Computed values

With DFT (PBEsol), we obtain for LiGaSe2 (I-42d) a second-order elastic constant C13 of 34.19 GPa, a second-order elastic constant C33 of 52.86 GPa, a second-order elastic constant C44 of 26.37 GPa, a ν_VRH of 0.308, an aggregate compressional wave velocity V_P of 3.810 km s⁻¹ and a polycrystalline transverse sound velocity of 2.005 km s⁻¹.